4H-carborundum [P63mc, #186], Ta interstitial defect, total magnetic moment 1 μB for q = +4 and 0 μB for q = +3
functional: r2SCAN meta-GGA
remark: the same atoms are lower as another defect; an unsure charge correction; one charge would lose its carrier to a band; such values missed their lab check
spectral width of the emission at T = 0 K (e⁻ capture, initial q = +4): 0.33 eV

wurtzite AlN [P63mc], Y on Al's site next to a vacancy of Al, net spin 2 μB at charge -1 and 1 μB at charge -2, in a metastable form at charge -2
functional: HISS
remark: such values missed their lab check
spectral width of the emission at T = 0 K (e⁻ capture, initial q = -1): 0.55 eV
full width at half maximum of the emission band at 0 K for hole capture at charge -2: 0.53 eV

sinoite (disilicon dinitride oxide), N vacancy defect, total magnetic moment 1 μB for q = 0 and 0 μB for q = -1
functional: r2SCAN meta-GGA
remark: the same atoms are lower as another defect; such values missed their lab check
spectral width of the emission at T = 0 K (e⁻ capture, initial q = 0): 0.64 eV
full width at half maximum of the emission band at 0 K for hole capture at charge -1: 0.63 eV

baddeleyite (zirconium(IV) oxide), H interstitial defect, net magnetization 1 μB (q = 0), 0 μB (q = -1), metastable geometry for q = 0
functional: HISS
remark: one charge is never the lowest (negative U); one vibration describes it poorly; the host also self-traps holes; such values missed their lab check
full width at half maximum of the emission band at 0 K for hole capture at charge -1: 0.63 eV

monoclinic indium gallium zinc oxide [P2/m, #10], Li-vacancy pair (Li(Zn)–Vac(O)), cation-ordered cell, O site with 3 In + 1 Zn neighbours and average bond length 2.12 Å, M = 1 μB at charge 0, M = 0 μB at charge -1
functional: HSE06 hybrid DFT
remark: one charge is never the lowest (negative U); such values missed their lab check
full width at half maximum of the emission band at 0 K for hole capture at charge -1: 0.44 eV

diamond cubic Si [Fd-3m], S on Si's site next to Sn on Si's site, net spin 0 μB at charge +2 and 1 μB at charge +1
functional: HISS
remark: such values missed their lab check
spectral width of the emission at T = 0 K (e⁻ capture, initial q = +2): 0.06 eV
full width at half maximum of the emission band at 0 K for hole capture at charge +1: 0.07 eV

beta-trisilicon tetranitride, N self-interstitial, net magnetization 1 μB (q = -2), 0 μB (q = -3), metastable geometry for q = -3
functional: HISS
remark: one charge is never the lowest (negative U); such values missed their lab check
full width at half maximum of the emission band at 0 K for hole capture at charge -3: 0.72 eV

wurtzite GaN [P63mc], B on Ga's site next to a vacancy of Ga, net spin 2 μB at charge -1 and 1 μB at charge -2
functional: r2SCAN meta-GGA
remark: such values missed their lab check
spectral width of the emission at T = 0 K (e⁻ capture, initial q = -1): 0.33 eV
full width at half maximum of the emission band at 0 K for hole capture at charge -2: 0.30 eV

wurtzite zinc monoxide, Zn vacancy defect, total magnetic moment 2 μB for q = 0 and 1 μB for q = -1
functional: DD-r²SCAN
remark: such values missed their lab check
spectral width of the emission at T = 0 K (e⁻ capture, initial q = 0): 0.45 eV

monoclinic hafnium(IV) oxide [P21/c, #14], Nb-vacancy pair (Nb(Hf)–Vac(O)), O site, CN = 3 (Hf), d_avg = 2.08 Å, M = 1 μB (q = +2), 0 μB (q = +1)
functional: HISS
remark: a lower electronic state was found; such values missed their lab check
spectral width of the emission at T = 0 K (e⁻ capture, initial q = +2): 0.48 eV

bixbyite diindium trioxide [Ia-3, #206], Cu-on-In substitution, at the In site with 6 O neighbors (average distance 2.18 Å), spin moment 2 μB in the 0 charge state and 1 μB in the -1 charge state, with the -1 charge state in a metastable structure
functional: DD-r²SCAN
remark: the host also self-traps holes; such values missed their lab check
full width at half maximum of the emission band at 0 K for hole capture at charge -1: 0.46 eV

zinc-blende gallium monophosphide [F-43m, #216], W-on-Ga substitution, total magnetic moment 1 μB for q = 0 and 0 μB for q = -1
functional: r2SCAN meta-GGA
remark: such values missed their lab check
spectral width of the emission at T = 0 K (e⁻ capture, initial q = 0): 0.12 eV
full width at half maximum of the emission band at 0 K for hole capture at charge -1: 0.12 eV

cubic diamond (carbon), substitutional Be impurity, total magnetic moment 2 μB for q = 0 and 1 μB for q = -1
functional: r2SCAN meta-GGA
remark: the spin is unsure; such values missed their lab check
full width at half maximum of the emission band at 0 K for hole capture at charge -1: 0.14 eV

α-aluminum(III) oxide [R-3c, #167], Cr-on-Al substitution, total magnetic moment 3 μB for q = 0 and 4 μB for q = -1
functional: HISS
remark: such values missed their lab check
full width at half maximum of the emission band at 0 K for hole capture at charge -1: 0.81 eV

cubic indium monophosphide [F-43m, #216], Ga-on-P substitution, total magnetic moment 3 μB for q = +1 and 2 μB for q = 0
functional: r2SCAN meta-GGA
remark: the same atoms are lower as another defect; the spin is unsure; such values missed their lab check
spectral width of the emission at T = 0 K (e⁻ capture, initial q = +1): 0.16 eV

β-Ga2O3 [C2/m], C on O's site, on the O site with 3 Ga neighbours at a mean 1.91 Å, net spin 0 μB at charge +4 and 1 μB at charge +3, in a metastable form at charge +4
functional: DD-r²SCAN
remark: it has rearranged away from the named sites; one charge is never the lowest (negative U); an unsure charge correction; the host also self-traps holes; such values missed their lab check
full width at half maximum of the emission band at 0 K for hole capture at charge +3: 0.63 eV